When an O atom (neighbours Ga at 1.79 Å (which has 3 O), Zn at 2.03 Å (4 O), In at 2.14 Å (3 O); 2.65 Å from the defect) at an O vacancy holding one H (charge 0; as H on metal; the missing O was bonded to 2 Ga and 1 Zn; nearest metals Ga at 1.8 Å, Ga at 1.8 Å, In at 3.0 Å, Zn at 3.1 Å and Zn at 4.0 Å) in a-InGaZnO$_4$ (low density, 5.24 g/cc) is calculated with r2SCAN (remark: a learned potential made the glass; this form is never the stable one in HSE06), the local s spin magnetization inside the PAW sphere is 0.005 electrons and the p-electron spin moment of the atom within its PAW sphere is 0.051 electrons.